Simulation summary

According to r²SCAN+rVV10, the Y4C2Se (0001) surface (R-3m, rhombohedral) has a vacuum work function of 3.96 eV. According to r²SCAN+U, LiAlTi2V2O8 (C2221) has a largest site-resolved magnetic moment of 1.96 μ_B, a net magnetization of 0.00 T and an E(lowest non-FM order) − E(FM) of -143.2 meV per magnetic atom.